[Hf(C$_6$H$_{12}$NO$_3$)(OH)(H$_2$O)$_2$] in water, capped octahedral, singlet, ligand bound by 3 alcohol O and 1 amine N; ligand, in any protonation state: triethanolamine by ωB97M-V/SMD//B3LYP-D4 with no outer waters => lowest Wiberg bond order from Hf to the ligand's alcohol O 0.67, highest Wiberg bond order from Hf to the ligand's alcohol O 0.75, ligand amine N–Hf Wiberg bond order 0.28, Wiberg bond order of the Hf–hydroxide bond 0.67, minimum Hf–water Wiberg bond order 0.26, largest Hf–water Wiberg bond order 0.27